DFT results

## indium vacancy near the Al2O3/In0.5Ga0.5As(110) interface, in In0.5Ga0.5As, 2.6 Å off interface 2, lower face (110) of In0.5Ga0.5As against Al2O3, bonded to 4 As
TASK results
remark: one site in one model; one charge is only metastable; the defect moves or rebonds away from this site; the same calculation in HSE06 missed its lab check
energy of the +2/+1 transition level relative to the valence-band edge of In0.5Ga0.5As: -0.52 eV